First-principles data

| Crystal | Space group | Method | Mean imaginary part of the interband dielectric function from 800 to 2500 nm |
|---|---|---|---|
| Ag4SbSe4 | C2/m | r²SCAN+rVV10 | 8.7 |
| Y2Ir4ZnSi3 | P-4m2 | DFT (r2SCAN) | 29 |
| LaYPd2 | P21/m | DFT (r2SCAN) | 27 |
| L10 PdPt | - | DFT (r2SCAN) | 52 |
| Ni9PdAl2 | P4/mmm | DFT (r2SCAN) | 54 |
| La2NiSi | Amm2 | DFT (r2SCAN) | 36 |
| Ti3Pd3GeSi2 | P-62m | DFT (r2SCAN) | 36 |
| PtTi3Se6 | R-3 | DFT (r2SCAN) | 26 |
| Ru3Ir | Pmmn | DFT (r2SCAN) | 39 |
| Ag5Zn | R-3c | DFT (r2SCAN) | 22 |
| Ta6RuRh5 | Immm | DFT (r2SCAN) | 24 |
| Hf2Al | I4/mcm | DFT (r2SCAN) | 28 |